First-principles data

orthorhombic ZnCa2SrN in Pmmm, Na_Sr center, 1 of 6 replaced; r²SCAN; energy of substitution 1.01 eV
Rh4PtGa5 in P4/mmm, neutral Pt vacancy, 40-atom cell, from the pure elements; r²SCAN; formation energy E_f 0.83 eV
Cd2OS in Cmc21, (110) surface, 7.0 Å film; PBEsol (remark: doubtful: the cells may differ in a second way, such as a distortion that only some of them made, so their differences needn't come from the stated change); surface energy γ 0.40 J m-2
cubic GaFe6Ge in Fm-3m; r²SCAN; density of states within about 0.4 eV of the Fermi energy 0.456 states/eV per atom; spin polarisation in the vicinity of the Fermi level -15.39 %; GH 69.24 GPa; Hill Young's modulus EH 181.4 GPa; largest single-site spin moment (m_max) 2.605 Bohr magnetons; excess enthalpy over a mechanical mixture of Pm-3m Fe3Ge and Pm-3m Fe3Ga -2.008 meV/atom
(010) orthorhombic Pd2YbSi surface in Pnma, 6.9 Å thick layer; optPBE-vdW; WF 4.17 eV
(110) orthorhombic SnGe2 surface in Imma, 6.0 Å film with H-terminated surfaces; r²SCAN; IP 5.23 eV
rhombohedral CuRuCa2O6 in R3; WC (remark: doubtful: it includes the strain energy of another functional's geometry); E_form -1.75 eV atom⁻¹
rhombohedral Sc4Ba3O9 in R-3m; HSE06; cell parameter a 5.787 Å; lattice parameter c 23.85 Å; theoretical density 5.300 g/cm^3; mean NN distance 2.193 Å; average distance d_avg from Ba to the 9 nearest atoms 2.894 Å
tetragonal Ni5PdSe8 in I-4m2, Pd_Se[0] center (next to 4 Ni), 28-site supercell; HISS; density of states within about 0.4 eV of the Fermi energy 0.294 states/eV per atom
monoclinic SnPt5 in C2/m, Va_Pt[0] center (site 3 of 3), supercell size: 36 atoms, chemical potential limit: Pt-rich; r²SCAN; formation energy E_f 0.41 eV
BaLaRu2Ge2 in P4mm, Ni substituting for Ru, 1 in 8; r2SCAN+rVV10; density of states within about 0.4 eV of the Fermi energy 0.634 states/eV per atom
rhombohedral AlV3Zr2 in R-3m, neutral antisite vanadium on the aluminum sublattice, 24-site supercell, all Δμ = 0 relative to the elemental phases; r²SCAN; formation energy E_f 0.65 eV
tetragonal PdIr2Zr in P4/mmm, Pd_Zr[0] center, 32-site supercell, all Δμ = 0 relative to the elemental phases; r²SCAN; formation energy E_f 4.44 eV
(110) tetragonal ordered Sr1.5Ca0.5Zn surface in P4mm, 10.9 Å thick layer; PBEsol; density of states within about 0.2 eV of the Fermi energy 0.990 states/eV per atom
monoclinic BiInO4 in P2/c, N_O center (next to 2 Bi and 1 In), 1 of 16 replaced; HSE06 (remark: doubtful: it includes the strain energy of another functional's geometry); energy of substitution 4.38 eV
(010) orthorhombic AgPt5Ca6 surface in Cmmm, 14.6 Å thick layer; r²SCAN; density of states within about 0.2 eV of the Fermi energy 0.178 states/eV per atom
monoclinic Cr2NbSe6 in C2/m, freestanding sheet, 1-layer-thick film; r2SCAN+rVV10; WF 5.86 eV
(11-20) trigonal TiSi2C3 surface in P3m1, 9.4 Å thick layer; r2SCAN+rVV10; electron affinity χ 3.87 eV
rhombohedral Al9Y2Sr in R-3m, Ba_Sr center, 1 of 4 replaced; r²SCAN; density of states within about 0.4 eV of the Fermi energy 0.419 states/eV per atom
cubic CuBC4N4 (copper(I) tetracyanoborate) in P-43m, Hf_Cu center, 1 of 4 replaced; r²SCAN; cell parameter a 5.434 Å; ⟨d⟩ from the doped site to its 4 NNs 2.065 Å; relative variation of the volume per atom 2.752 %
monoclinic VMo2Se6 in Cm; PET-OMat-S (machine-learned potential) (remark: doubtful: it includes the strain energy of another functional's geometry); E_form -0.68 eV atom⁻¹
TiV2Mo in F-43m; r²SCAN; volume per atom 14.6 A^3/atom
hexagonal Zn2Ag3La in P6_3/mmc; PBEsol; E_form -0.20 eV atom⁻¹
trigonal Ir2CaO6 in P-31m; PBEsol (remark: doubtful); GH 41.39 GPa; Hill Young's modulus EH 109.5 GPa; elastic constant C11 221.9 GPa; elastic constant C12 134.2 GPa; elastic constant C13 67.37 GPa; elastic constant C33 91.48 GPa